{"compound": "α-cristobalite SiO2(101) with 4.9 single silanols per nm²", "system": "reaction Co(CO)3(NO) → Co(CO)2(NO)* + CO (neutral ligand's displacement), 1.63 nm² cell", "method": "rev-vdW-DF2//r²SCAN+rVV10", "remark": "not checked against measurements", "transition-state energy relative to the adsorbed state [eV]": 1.34, "apparent barrier referenced to separated reactants [eV]": 0.95, "reverse activation energy from the adsorbed products [eV]": 0.18, "Ea,overall incl. desorption (largest energy increase from any state to a later one) [eV]": 1.34}
{"compound": "H-terminated Si(100)-(2×1) (one H per dimer atom)", "system": "etch step (*Si)2(*SiH)SiF + HF(g) + H2O(g) → (*Si)(*SiH)SiF2 + *SiH + H2O(g) (HF breaking the Si-Si back bond, with H2O as the proton's relay; doped with As; As in place of a subsurface Si, two bonds from the site), periodic slab with a lateral area of 1.18 nm²", "method": "HSE06-D3(BJ)//r²SCAN+rVV10", "remark": "r2SCAN+rVV10 missed its lab check on barriers; a lower path may exist; a state is metallic, and so sensitive to the k-mesh; for very heavy doping, and the dopant's effect is uncertain by about 0.1 eV; its electronic state is in doubt", "intrinsic activation barrier (referenced to the adsorbed reactants) [eV]": 1.56, "ΔE‡ measured from the separated reactants [eV]": 0.72, "reverse activation energy relative to the adsorbed products [eV]": 1.62}
{"compound": "H-terminated Ge(100)-(2×1) with one H per dimer atom", "system": "reaction Ge-H* + GaMe3 → Ge-GaMe2* + CH4 (ligand exchange on a hydrogen-ended surface), 1.28 nm² slab cell", "method": "RPBE//r²SCAN+rVV10", "remark": "not checked against measurements", "transition-state energy relative to the adsorbed state [eV]": 0.90, "apparent barrier referenced to separated reactants [eV]": 1.26, "reverse activation energy from the adsorbed products [eV]": 1.91, "Ea,overall incl. desorption (largest energy increase from any state to a later one) [eV]": 1.26}